DFT results

lithium manganese oxide LiMnO2 (I4_1/a, No. 88)
functional: r2SCAN+U
shear modulus: 67 GPa
Young's modulus: 168 GPa

intermetallic FeBe2(210) slab (Fd-3m, No. 227)
functional: r²SCAN
work function: 4.42 eV

manganese gallium boride Mn22GaB6 (Imm2, No. 44), (110) face
functional: r²SCAN
surface energy: 1.82 J/m²

Er(OH)Se (P6_3mc, No. 186)
functional: r2SCAN+rVV10
density: 7.10 g/cm³
energy above competing phases: 4 meV/atom

strontium copper oxide Sr3Cu2O4 (Pmmn, No. 59), no spin
functional: r²SCAN
formation energy: -2.13 eV per atom

BaSrTiF6 (P4/nmm)
functional: r2SCAN+U
largest atomic moment: 1.38 μB
magnetisation: 0.00 T
lead of parallel spins over the best other order: -58 meV per magnetic atom

bismuth scandium aluminum telluride BiSc2AlTe5 (Pm, No. 6)
functional: r2SCAN+rVV10
volume: 31.4 Å³ per atom

gallium carbide Ga2C (P-1, No. 2)
functional: r²SCAN
density: 5.77 g/cm³
energy above competing phases: 127 meV/atom
cohesive energy: 4.30 eV/atom
states at Fermi level: 0.12 per eV per atom

titanium cadmium carbide Ti3CdC2 (R-3m, No. 166)
functional: r²SCAN
density: 5.81 g/cm³
energy above competing phases: 39 meV/atom
cohesive energy: 5.81 eV/atom
states at Fermi level: 0.39 per eV per atom

CsCr3H10 (C2/m)
functional: r²SCAN
formation energy: -0.03 eV per atom

Mg(VO)2(PO4)2 (C2/m, No. 12)
functional: r2SCAN+U
density: 3.30 g/cm³
energy above competing phases: 28 meV/atom

Na15Sn4ReO18F2 (P-1, No. 2)
functional: derived from G0W0@HSE06
widening of HSE06's gap by G0W0: 1.39 eV

cesium calcium telluride Cs2CaTe2 (Ibam, No. 72)
functional: HSE
calculated least direct gap: 3.36 eV

CoGaAl (I4/mmm)
functional: r²SCAN
volume: 14.8 Å³ per atom

zinc oxide Zn5O4 (Pc, No. 7)
functional: r²SCAN
volume: 12.2 Å³ per atom

intermetallic LiMnOs3 (C2/m, No. 12)
functional: r²SCAN
density: 14.44 g/cm³
energy above competing phases: 59 meV/atom
cohesive energy: 5.82 eV/atom
states at Fermi level: 0.50 per eV per atom